Simulation summary

Calculations on one impact of a neutral 50 eV Ar atom on single layer of WSe₂ (normal incidence, aimed at a point 0.1 Å from the middle of the widest gap between the top atoms, trajectory passing 1.81 Å and 1.94 Å from two topmost Se atoms, slab at 0 K) with r2SCAN molecular dynamics (remark: one trajectory, not a mean) yield a closest approach of the projectile to any Se atom of 1.91 Å, a closest approach of the projectile to any W atom of 1.91 Å, a greatest recoil energy of any of the slab's Se atoms of 2.53 eV and a greatest recoil energy of any of the slab's W atoms of 1.58 eV.